First-principles data

| Compound | Symmetry | Case | Theory | Electronic density of states near the Fermi level (within about 0.2 eV) [states/eV per atom] |
|---|---|---|---|---|
| AlCu | R-3m | (11-20) surface, 8.3 Å film | LDA | 0.435 |
| δ-WN | P-6m2 | (11-20) surface, 8.6 Å film | GGA-PBE | 0.517 |
| Si3CGe2(11-20) slab | P3m1 | 7.3 Å thin film | LDA | 0.232 |
| ordered In0.5Ga0.5Sb(010) slab | Cm | 8.6 Å thin film | LDA | 0.337 |